| formula | symmetry | case | functional | remark | isotropic ¹³C hyperfine coupling constant [MHz] | dipolar ¹³C hyperfine coupling constant T (A∥ = a_iso + 2T) [MHz] |
|---|---|---|---|---|---|---|
| C | Fd-3m, #227 | Mg–S complex (Mg_C–S_C), charge -1, spin 1/2, about Cs symmetry, nucleus: C with 3 C at 1.52 to 1.54 Å and 1 S at 1.71 Å, 1.71 Å from the atom with the most spin, mean of 2 alike | r²SCAN on HSE06 geometries | this charge is never the stable one; probably depends on the cell's size; in a test radical the isotropic part was over 25% off the all-electron value | 29.9 | 0.85 |